Computed values

Crystal, Symmetry, Functional, ΔHf [eV atom⁻¹], expt.
rock-salt TaC, Fm-3m, r2SCAN+D3, -0.71, formation enthalpy -34.3 kcal/mol (298 K)